Computed values

Within DFT (PBEsol), cobalt replacing ruthenium in ruthenium aluminide in Pm-3m, cubic (remark: not checked against measurements; it's magnetic in only some functionals) is found to have a formation energy relative to the most stable Co site in the extreme Ru-rich limit, where a native defect has zero formation energy of 0.26 eV, a formation energy relative to the most stable Co site in the extreme Al-rich limit, where a native defect has zero formation energy of 0.00 eV and an E_f − E_f,min for Co sites at mid-range chemical potentials of 0.00 eV.
the gas-phase dissociative electron attachment e⁻ + SiCl(OMe)2 → SiCl(OMe) + OCH3⁻ was studied in r2SCAN-D4//ωB97X-D3(BJ) (remark: not checked against measurements), where its thermodynamic threshold (T = 0 K) equals 1.55 eV.
Within transition-state theory on rev-vdW-DF2//r2SCAN+rVV10, the reaction C4H12NOSi* + H2 → C4H13NOSi + H* at a full inhibitor layer of bis(dimethylamino)dimethylsilane (bound by SiMe2(NMe2)2 + H* → SiC4H12N* + C2H7N; 3.1 per nm²) on OH-terminated amorphous Ta2O5 (4.7 OH nm⁻²) (1.27 nm² cell, gas at 10 Pa) (remark: r2SCAN+rVV10 missed its lab check on layers' densities and losses; an unconfirmed saddle; one patch of a glass that a learned potential made; the loss may only thin the layer; the slab has a lower form; with estimated vibrations) is found to have a log10 of the site-normalized net reaction rate in s⁻¹ at 150 °C, with competing channels neglected of -16.5, a log10 of the site-normalized net reaction rate in s⁻¹ at 250 °C, with competing channels neglected of -12.6, a log10 of the site-normalized net reaction rate in s⁻¹ at 350 °C, with competing channels neglected of -9.9 and a log10 of the site-normalized net reaction rate in s⁻¹ at 450 °C, with competing channels neglected of -7.9.
Within DFT (PBEsol), SrTiO3 with the perovskite structure ((001) film at +3% biaxial strain, space group Ima2) (remark: not checked against measurements) is found to have a theoretical band gap of 2.44 eV.
Within hybrid DFT (HSE06), an indium vacancy defect in bixbyite indium oxide in Ia-3, cubic (on the In site with 6 O neighbours at a mean 2.18 Å, net spin 1 μB at charge -2 and 0 μB at charge -3, in a metastable form at charge -2) (remark: one charge is never the lowest (negative U); such energies were too low in their lab check) is found to have an E_abs for electron photoemission to the conduction band from q = -3 (vertical) of 1.73 eV.
Within r2SCAN-D4//PBE0-D3(BJ), the gas-phase reaction RuO3 → RuO2 + O (remark: not checked against measurements; the program warned about an electronic state) is found to have a reaction enthalpy at 298 K of 480.6 kJ/mol.
Within r2SCAN+rVV10, the reaction Zr* + 4 F* + SiI4(g) → Zr vacancy + ZrF3I(g) + SiFI3(g) at a top Zr atom (originally bonded to 6 F) on β-ZrF4(100) (1.54 nm² cell) (remark: this method missed its lab check on which materials etch) is found to have an energy change of the overall reaction per etched atom of 3.18 eV.
Within r2SCAN+rVV10//rev-vdW-DF2, the elementary step Al(C2H5)Br2* + * → AlBr2* + C2H5* on Al-terminated Al3Ta(110) (remark: the same calculation in rev-vdW-DF2 missed its lab check; the saddle is mainly another motion than the bond's breaking) is found to have an intrinsic activation energy of the surface step, from the adsorbed reactant of 0.68 eV and a TS energy vs. gas-phase reactant of -1.60 eV.
hydrogen interstitial at the coincident-site interface joining NiAl(110) to the Si-terminated 3C-SiC(111) face (one solute atom per 1.16 nm², matched at 10:14 surface cells, rotated by 10.9°, SiC strained by 1.4% and -0.6%) was studied in DFT (r2SCAN) (remark: not checked against measurements; an idealized interface, with no sites tried inside the SiC), where its E_seg,min (bulk interstitial reference in NiAl, negative = bound) equals -0.63 eV.
Within RPBE, copper in Fm-3m, cubic (under a constant hydrostatic tension of 2 GPa, in tension along [111], other stresses relaxed, stress and strain counted from the hydrostatic state) (remark: not checked against measurements; in r2SCAN an instability sets in before the peak) is found to have an ideal tensile strength σ_ideal at the first Cauchy stress maximum of 16.8 GPa and an engineering tensile strain at peak stress of 22.5 %.
Within LAK on r2SCAN geometries, an O atom (neighbours Ga at 1.86 Å (which has 3 O), Zn at 1.98 Å (4 O), Zn at 2.14 Å (4 O), Zn at 2.22 Å (4 O); 2.78 Å from the defect) at an O vacancy (charge +1; the missing O was bonded to 1 Ga and 2 Zn; nearest metals Ga at 1.7 Å, Zn at 1.9 Å, Zn at 2.3 Å, Zn at 3.3 Å and Zn at 3.6 Å) in amorphous Ga-Zn-O with Ga:Zn = 1:5 (remark: a learned potential made the glass; the structure isn't a minimum in HSE06; this form is never the stable one in HSE06) is found to have an integrated s spin density within the atom's PAW sphere of 0.004 electrons and a p spin population ρ_p inside the atom's PAW sphere of 0.062 electrons.
Within HSE06 on r2SCAN+rVV10 geometries, polar orthorhombic (Pca21) ZrO2 with Ti on 6.25% of the cation sites ((001) film at +2% biaxial strain, one quasi-random Zr30Ti2O64 cell, uniform polarization reversal with oxygen crossing the cation planes, through Pbcm) (remark: not checked against measurements) is found to have a switching barrier E_b of 187.7 meV per formula unit.
the aqueous cleavage of the Si-O bond of Si(OH)3-OSi(OH)3 (a cluster model of SiO2) by water (2 further explicit waters, in pure water, associative path) was studied in ωB97M-V/SMD//B3LYP-D4 (remark: this method missed its lab check), where its reactant complex (RC) electronic energy relative to infinitely separated reactants equals -62.5 kJ/mol, its electronic energy of transition state 1 (silicon–oxygen bond formation) referenced to the infinitely separated reactants equals -13.3 kJ/mol, its E_el(INT1, adduct) − E_el(separated reactants) equals -19.9 kJ/mol, its E_el(TS2, H transfer) − E_el(separated reactants) equals 11.1 kJ/mol, its electronic energy change on forming the second intermediate (an adduct) from the isolated reactants equals 9.2 kJ/mol and its electronic energy at the third saddle point (breaking Si···O bond, transfer of H) with the separated reactants taken as zero equals 23.5 kJ/mol.
The reaction Si-C + NH3 → Si-NH2 + H-C of one molecule with one Si-C bond in a-SiC:H (42 at.% H, Si40C44H60) (at one 1.92 Å bond picked for a low transition state, with the attacked Si bonded to 1 H and 3 C, and the leaving C to 4 Si at angles of 82°, 110° and 130° to the bond) was studied in r2SCAN on r2SCAN+rVV10 geometries (remark: the same calculation in r2SCAN+rVV10 missed its lab check on reaction energies; the glass is a bond-switching model; the molecule falls apart with no barrier), where its E(product) − E(empty glass) − E(free molecule) equals -0.23 eV.
A Cl atom (in Cl5Si2; bonded to Si; one of 5 alike) of the adsorbed product of the step Si-H* + Si2Cl6 → Si-Si(SiCl3)Cl2* + HCl (SiCl3 = trichlorosilyl) on dimerized Si(100) (2×1) with a monolayer of H, one on each dimer atom (coverage 0.85 per nm²) was studied in r2SCAN ΔSCF on r2SCAN+rVV10 geometries (remark: not checked against measurements; the product may have lower forms), where its Cl 2p3/2 binding energy minus that of Cl bonded to Si in gaseous Si2Cl6 equals -1.54 eV, its Cl 2p3/2 CLS in the initial-state approximation, relative to Cl bonded to Si in isolated Si2Cl6 molecules equals -0.35 eV and its screening term in ΔE_B(Cl 2p3/2) relative to Si-bound Cl in Si2Cl6(g) equals -1.19 eV.
Within r2SCAN ΔSCF on r2SCAN+rVV10 geometries, a Ga atom (in C2H6Ga; bonded to 2 C, and to 2 O of the surface) of the adsorbed product of the step O-H* + GaMe3 → O-GaMe2* + CH4 on hydroxylated β-Ga2O3(010) (5.8 terminal OH/nm², 5.8 bridging OH/nm²) (coverage 0.73 per nm²) (remark: its lab check passed, but had no case like this; its calibration, in a metal, may not carry over; the product may have lower forms) is found to have a Ga 2p3/2 core-level binding energy (CLBE, from the surface's pre-adsorption vacuum level, aligned to one measured peak) of 1122.22 eV.